First-principles data

1. baddeleyite-type HfO2, hydrogen-nitrogen pair (H_i–N_O), on O bonded to 3 Hf at 2.08 Å on average, magnetization 1 μB per cell at charge +3 and 0 μB per cell at charge +2, not the lowest-energy form at charge +2: DFT-r2SCAN (remark: one charge is never the lowest (negative U); it has rearranged away from the named sites; the pair isn't bound at some charges; from an extrapolated curve; such barriers missed their lab check, and real ones can be far lower) ΔEb for e⁻ capture (Marcus), initial charge state +3 0.72 eV
2. diamond cubic Si (Fd-3m), Au on Si's site next to In on Si's site, net spin 2 μB at charge 0 and 1 μB at charge -1: HISS (remark: the spin is unsure; such barriers missed their lab check, and real ones can be far lower) ΔEb for e⁻ capture (Marcus), initial charge state 0 0.34 eV, Marcus barrier height for hole trapping at the defect with charge -1 0.66 eV